Ge6 S3 Se2 Sn1 Te2 (space group Imm2)
functional: PBEsol
formation energy per atom: -0.19 eV atom⁻¹

scandium copper boride ScCuB (space group Cmcm)
functional: PET-MAD-S 1.6 (machine-learned potential)
formation energy per atom: -0.54 eV atom⁻¹

BaPtGa (space group P213)
functional: HSE06
remark: doubtful: it includes the strain energy of another functional's geometry
formation energy per atom: -0.91 eV atom⁻¹

Nb4W2Mo3 (space group P-3m1)
functional: PBEsol
formation energy per atom: -0.09 eV atom⁻¹

SrTlO2Br (space group P21/m)
functional: r2SCAN
formation energy per atom: -1.79 eV atom⁻¹

Ga4 N3 P1 (space group Pm)
functional: r2SCAN
formation energy per atom: -0.43 eV atom⁻¹

At3 Cs1 K2 (space group P-3m1)
functional: LDA
remark: doubtful: it includes the strain energy of another functional's geometry
formation energy per atom: -1.51 eV atom⁻¹

ordered BaSn0.75Ge2.25 (space group Cm)
functional: r2SCAN+SOC
remark: doubtful: it includes the strain energy of another functional's geometry
formation energy per atom: -0.36 eV atom⁻¹

intermetallic Ca6Zn5Ga (space group Cmmm)
functional: vdW-DF
remark: doubtful: it includes the strain energy of another functional's geometry
formation energy per atom: -0.34 eV atom⁻¹

Zr2VTe6 (space group C2/m)
functional: HSE06+D3(BJ)
remark: doubtful: it includes the strain energy of another functional's geometry
formation energy per atom: -0.84 eV atom⁻¹

As2 Ga7 P3 Sb2 (space group Cm)
functional: r2SCAN
formation energy per atom: -0.38 eV atom⁻¹

O8 Si1 Ti1 Zr2 (space group Pm)
functional: MS2
remark: doubtful: it includes the strain energy of another functional's geometry
formation energy per atom: -2.99 eV atom⁻¹

Sr6Te2SeI6 (space group C2/m)
functional: r2SCAN
remark: doubtful: it includes the strain energy of another functional's geometry
formation energy per atom: -2.12 eV atom⁻¹

Al2 As2 K1 O1 Rb1 (space group P-1)
functional: SevenNet-0+D3(BJ) (machine-learned potential)
formation energy per atom: -1.08 eV atom⁻¹

yttrium zinc silicide Y3Zn2Si4 (space group C2/m)
functional: r2SCAN+D3(BJ)
formation energy per atom: -0.77 eV atom⁻¹

Hf2WSi2 (space group P4/mbm)
functional: r2SCAN+SOC
remark: doubtful: it includes the strain energy of another functional's geometry
formation energy per atom: -0.75 eV atom⁻¹